Simulation summary

Q: What does PBEsol give for Zn₂CdHgS₄ [P4̄2m, #111]?
A: The bulk modulus is 69 GPa.

Task: estimate the r2SCAN+D4 result for BeCd₄S₅ [I4̄, #82] (at 2 gigapascals).
Answer: lowest optical phonon at the zone centre (negative if imaginary) 60.56 cm⁻¹, mean electronic relative permittivity 5.460, long-wavelength refractive index (mean over directions) 2.337 and birefringence (extraordinary less ordinary index) 0.011

Q: What does PBEsol give for Cd₅OSe₄ [I4̄m2, #119]?
A: The bulk modulus is 59 GPa.

Task: estimate the AM05 result for Mg₂CdHgZn₂Te₆ [P2, #3].
Answer: formation energy -0.39 eV/atom

Q: What does MACE-MPA-0 (machine-learned potential) give for Y2PSb [P4/mmm]?
A: The volume is 26.6 Å³/atom.

Task: estimate the r2SCAN result for CuAl2BiSe2 [I-4m2].
Answer: formation energy -0.41 eV/atom

Task: estimate the PBEsol result for Pb3CdS2Se2 [R3m] (+1.2% shear strain between [11-20] and [1-100]).
Answer: energy relative to the unstrained cell 0.251 meV/atom and shear stress 0.264 GPa

Q: What does PBEsol give for Rb2AuAgS2 [C2/m] (remark: without LO-TO splitting)?
A: The highest zone-center phonon frequency is 353 cm-1.